First-principles data

When an ordered monolayer of the thiol C12H26S (R-SH → RS* + ½ H2, R = dodecyl) on (111) face of bare nickel (surface density 5.5 molecules per nm², 2 in each cell) is calculated with r2SCAN+rVV10 on rev-vdW-DF2 geometries (remark: not checked against measurements; uncertain by about 0.2 μB; not fully relaxed), the change in the ferromagnetic slab's spin magnetic moment on monolayer formation is -0.3 μB per molecule.